Computed values

monoclinic gallium oxide, point defect Co_Ga, 6-fold O-coordinated Ga site, mean distance 2.00 Å, total magnetic moment 0 μB for q = 0 and 1 μB for q = -1, metastable configuration for q = -1 | HSE06 (remark: the spin is unsure; a lower electronic state was found; such values missed their lab check) | Franck–Condon shift d_FC in charge state 0, from the geometry of charge state -1: 1.37 eV | S (q = 0, from the q = -1 geometry): 24 | effective phonon energy at charge 0, 0/-1 configuration coordinate: 53 meV | Franck–Condon shift d_FC in charge state -1, from the geometry of charge state 0: 1.33 eV | S (q = -1, from the q = 0 geometry): 26 | effective phonon energy at charge -1, 0/-1 configuration coordinate: 46 meV
rutile germanium dioxide (space group P42/mnm), point defect W_Ge, total magnetization (μB): 0 for q = +2, 1 for q = +1 | DD-r2SCAN (remark: such values missed their lab check) | Franck–Condon shift d_FC in charge state +2, from the geometry of charge state +1: 0.92 eV | S (q = +2, from the q = +1 geometry): 14 | effective phonon energy at charge +2, +2/+1 configuration coordinate: 58 meV | Franck–Condon shift d_FC in charge state +1, from the geometry of charge state +2: 0.94 eV | S (q = +1, from the q = +2 geometry): 14 | effective phonon energy at charge +1, +2/+1 configuration coordinate: 58 meV
IGZO (InGaZnO4) (space group P2/m), Hf_In-F_i pair, cation-ordered structure, In site coordinated by 6 O, average distance 2.19 Å, total magnetic moment 1 μB for q = +1 and 0 μB for q = 0, metastable configuration for q = +1 | DD-r2SCAN (remark: from an extrapolated curve; such values missed their lab check) | Franck–Condon shift d_FC in charge state +1, from the geometry of charge state 0: 1.05 eV
3C-silicon carbide, point defect Rh_Si, total magnetization (μB): 1 for q = 0, 2 for q = -1 | r2SCAN (remark: one charge would lose its carrier to a band; such values missed their lab check) | Franck–Condon shift d_FC in charge state 0, from the geometry of charge state -1: 0.24 eV | S (q = 0, from the q = -1 geometry): 3.4 | effective phonon energy at charge 0, 0/-1 configuration coordinate: 57 meV | Franck–Condon shift d_FC in charge state -1, from the geometry of charge state 0: 0.23 eV | S (q = -1, from the q = 0 geometry): 3.3 | effective phonon energy at charge -1, 0/-1 configuration coordinate: 57 meV
monoclinic hafnium oxide, S_O-V_O pair, 3-fold Hf-coordinated O site (mean distance 2.08 Å) and 3-fold Hf-coordinated O site (mean distance 2.08 Å), total magnetic moment 0 μB for q = 0 and 1 μB for q = -1, metastable configuration for q = 0 | r2SCAN (remark: one charge is never the lowest (negative U); such values missed their lab check) | Franck–Condon shift d_FC in charge state 0, from the geometry of charge state -1: 0.80 eV | S (q = 0, from the q = -1 geometry): 25 | effective phonon energy at charge 0, 0/-1 configuration coordinate: 24 meV | effective phonon energy at charge -1, 0/-1 configuration coordinate: 22 meV
wurtzite zinc oxide (space group P63mc), point defect P_O, overall spin moment 0 μB when the defect charge is +3, 1 μB when it is +2, metastable arrangement when it is +3 | DD-r2SCAN (remark: the same atoms are lower as another defect; a lower electronic state was found; it has rearranged away from the named sites; one charge is never the lowest (negative U); such values missed their lab check) | Franck–Condon shift d_FC in charge state +3, from the geometry of charge state +2: 2.56 eV
monoclinic zirconia (space group P21/c), point defect Zn_Zr, total magnetization (μB): 0 for q = 0, 1 for q = -1 | DD-r2SCAN (remark: one charge is never the lowest (negative U); from an extrapolated curve; such values missed their lab check) | Franck–Condon shift d_FC in charge state 0, from the geometry of charge state -1: 3.94 eV
wurtzite gallium nitride, Cd_Ga-V_Ga pair, total magnetization (μB): 1 for q = +1, 0 for q = 0 | HSE06 (remark: the same atoms are lower as another defect; such values missed their lab check) | Franck–Condon shift d_FC in charge state +1, from the geometry of charge state 0: 0.54 eV | S (q = +1, from the q = 0 geometry): 14 | effective phonon energy at charge +1, +1/0 configuration coordinate: 33 meV | Franck–Condon shift d_FC in charge state 0, from the geometry of charge state +1: 0.68 eV | S (q = 0, from the q = +1 geometry): 17 | effective phonon energy at charge 0, +1/0 configuration coordinate: 36 meV
corundum (alumina), point defect Cu_Al, total magnetization (μB): 2 for q = 0, 1 for q = -1 | HISS (remark: such values missed their lab check) | Franck–Condon shift d_FC in charge state 0, from the geometry of charge state -1: 1.22 eV | S (q = 0, from the q = -1 geometry): 18 | effective phonon energy at charge 0, 0/-1 configuration coordinate: 58 meV | Franck–Condon shift d_FC in charge state -1, from the geometry of charge state 0: 1.26 eV | S (q = -1, from the q = 0 geometry): 19 | effective phonon energy at charge -1, 0/-1 configuration coordinate: 57 meV
cubic indium oxide, point defect C_O, overall spin moment 1 μB when the defect charge is +5, 0 μB when it is +4, metastable arrangement when it is +4 | r2SCAN (remark: it has rearranged away from the named sites; one charge is never the lowest (negative U); the same atoms are lower as another defect; an unsure charge correction; from an extrapolated curve; such values missed their lab check) | Franck–Condon shift d_FC in charge state +4, from the geometry of charge state +5: 0.45 eV | S (q = +4, from the q = +5 geometry): 22
β-silicon nitride, Si_N-H_i pair, 3-fold Si-coordinated N site, mean distance 1.73 Å, total magnetic moment 0 μB for q = +2 and 1 μB for q = +1, metastable configuration for q = +1 | DD-r2SCAN (remark: one charge is never the lowest (negative U); the pair isn't bound at some charges; such values missed their lab check) | Franck–Condon shift d_FC in charge state +2, from the geometry of charge state +1: 1.57 eV | S (q = +2, from the q = +1 geometry): 22 | effective phonon energy at charge +2, +2/+1 configuration coordinate: 67 meV | Franck–Condon shift d_FC in charge state +1, from the geometry of charge state +2: 1.13 eV | S (q = +1, from the q = +2 geometry): 25 | effective phonon energy at charge +1, +2/+1 configuration coordinate: 39 meV
wurtzite aluminum nitride, B_Al-V_N pair, total magnetization (μB): 1 for q = +2, 0 for q = +1 | r2SCAN (remark: such values missed their lab check) | Franck–Condon shift d_FC in charge state +2, from the geometry of charge state +1: 1.04 eV | S (q = +2, from the q = +1 geometry): 26 | effective phonon energy at charge +2, +2/+1 configuration coordinate: 35 meV | Franck–Condon shift d_FC in charge state +1, from the geometry of charge state +2: 1.15 eV | S (q = +1, from the q = +2 geometry): 24 | effective phonon energy at charge +1, +2/+1 configuration coordinate: 43 meV
cubic diamond (carbon), Be_C-V_C pair, total magnetization (μB): 2 for q = -2, 1 for q = -3 | HSE06 (remark: an unsure charge correction; such values missed their lab check) | Franck–Condon shift d_FC in charge state -2, from the geometry of charge state -3: 0.14 eV | S (q = -2, from the q = -3 geometry): 2.3 | effective phonon energy at charge -2, -2/-3 configuration coordinate: 60 meV | Franck–Condon shift d_FC in charge state -3, from the geometry of charge state -2: 0.15 eV | S (q = -3, from the q = -2 geometry): 2.6 | effective phonon energy at charge -3, -2/-3 configuration coordinate: 58 meV
h-boron nitride, point defect C_N, total magnetization (μB): 1 for q = 0, 0 for q = -1 | HSE06 (remark: such values missed their lab check) | Franck–Condon shift d_FC in charge state 0, from the geometry of charge state -1: 0.42 eV | S (q = 0, from the q = -1 geometry): 3.4 | effective phonon energy at charge 0, 0/-1 configuration coordinate: 108 meV | Franck–Condon shift d_FC in charge state -1, from the geometry of charge state 0: 0.42 eV | S (q = -1, from the q = 0 geometry): 3.3 | effective phonon energy at charge -1, 0/-1 configuration coordinate: 111 meV
B3 aluminum arsenide, point defect Cr_Al, total magnetization (μB): 3 for q = 0, 4 for q = -1 | DD-r2SCAN (remark: such values missed their lab check) | Franck–Condon shift d_FC in charge state 0, from the geometry of charge state -1: 0.19 eV | S (q = 0, from the q = -1 geometry): 11 | effective phonon energy at charge 0, 0/-1 configuration coordinate: 16 meV | Franck–Condon shift d_FC in charge state -1, from the geometry of charge state 0: 0.19 eV | S (q = -1, from the q = 0 geometry): 10 | effective phonon energy at charge -1, 0/-1 configuration coordinate: 16 meV
HfZrO4 (space group Pc), N on O's site, on the O site with 2 Hf + 1 Zr neighbours at a mean 2.11 Å, net spin 1 μB at charge +2 and 0 μB at charge +1, in a metastable form at charge +2 | r2SCAN (remark: such values missed their lab check) | Franck–Condon shift d_FC in charge state +2, from the geometry of charge state +1: 1.16 eV | S (q = +2, from the q = +1 geometry): 30 | effective phonon energy at charge +2, +2/+1 configuration coordinate: 33 meV | Franck–Condon shift d_FC in charge state +1, from the geometry of charge state +2: 1.30 eV | S (q = +1, from the q = +2 geometry): 33 | effective phonon energy at charge +1, +2/+1 configuration coordinate: 34 meV